Calculations on an O-for-S substitution in B1 Rb1 S3 (P21/c, #14) (4e site (0.06, 0.7, 0.87)) with r2SCAN with HSE06 band edges (remark: further charges may be stable) yield an unpaired-spin count for q = +1 of 1 and an unpaired-spin count for q = 0 of 0.00.
With r²SCAN, we obtain for cesium pentaborate (001) (P21/c, #14) (outermost layer a half-occupied layer of O, subsurface 2 O, a half-occupied layer of B, B, a half-occupied layer of B, a half-occupied layer of O and O) a displacement of surface oxygen atoms away from the middle of the slab of 0.00 Å.
With HSE06, we obtain for a N–H defect pair (N_O–H_i) in low quartz (silicon dioxide) (remark: N_O–H_i(-2) is lower with its parts further apart) a charge-state transition level (−2/0) referenced to the VBM of 7.44 eV and a charge-state transition level (−2/0) under the CBM of 0.34 eV.
With r2SCAN with HSE06 band edges, we obtain for a Mn-for-In substitution in indium(III) sulfide (R-3c, #167) a charge-state transition level (0/+1) referenced to the VBM of 0.86 eV, a charge-state transition level (0/+1) under the CBM of 0.53 eV, a charge-state transition level (−1/0) referenced to the VBM of 1.07 eV and a charge-state transition level (−1/0) under the CBM of 0.32 eV.
Calculations on the N–vacancy pair moving on the S sublattice in bulk 2H-molybdenum disulphide (+1 charge state) with HSE06 (remark: In r2SCAN, at the highest saddle, a mostly empty level lies below the host's valence edge, so the defect may not quite hold this charge there; this method missed its lab check) yield a migration barrier in the (0 0 1) plane of 3.49 eV.
With r²SCAN, we obtain for the (001) surface of Y2IrPtIn4 (Amm2) (ending in Y over 2 In and Ir) a workfunction of 3.36 eV.
Calculations on Ti3TaTe8 (R-3m) with r2SCAN+rVV10 yield a theoretical bandgap in the monolayer limit of 0.00 eV.
With r²SCAN, we obtain for Heusler Ru2NbAl (111) (outermost layer a half-occupied layer of Nb, subsurface Ru) a direction-averaged surface stress (tensile positive) of 2.2 N/m.
Calculations on a S-for-Cl substitution in Cl19 Li1 Nb6 (Pmma, #51) (Wyckoff site 4j, x = 0.15, y = 0.5, z = 0.93, optimal growth conditions for forming the defect) with r2SCAN+rVV10 with HSE06 band edges yield an E_form (E_F at midgap) of 0.43 eV.
Calculations on a Mg-for-Al substitution in Al2 Cu2 Se3 Te1 (C2, #5) with r2SCAN with HSE06 band edges yield a charge-state transition level (−1/0) referenced to the VBM of 0.08 eV and a charge-state transition level (−1/0) under the CBM of 2.01 eV.
Calculations on interstitial Li in B-Ta2O5 (C2/c) (in the growth that favours it most) with r2SCAN with HSE06 band edges yield a defect formation energy at the valence band maximum (q = +1) of -3.70 eV and a defect formation energy at the valence band maximum (q = 0) of 0.96 eV.
With r²SCAN, we obtain for As2 Ga2 Sr1 (001) (P2/m, #10) (outermost layer SrGa, subsurface As, from the bulk band edges) an E_vac − E_VBM of 3.31 eV.